Simulation summary

1. CdTlKSiS4 (No. 23): DFT-PBEsol (remark: doubtful) me* 0.70 mₑ
2. TlLiKAs (No. 160): DFT-HSE06 (remark: doubtful) me* 0.31 mₑ